## LiLuSe2 (R-3m, No. 166)
HSE06 results
atomic volume: 22.2 Å^3/atom

## KSr2BiTe4 (P4/mmm, No. 123)
r²SCAN results
atomic volume: 36.6 Å^3/atom

## CuHgO2 (I41/a)
r²SCAN results
atomic volume: 12.9 Å^3/atom

## Hg3AsS4Cl (P63mc, No. 186)
r²SCAN+D4 results
atomic volume: 24.4 Å^3/atom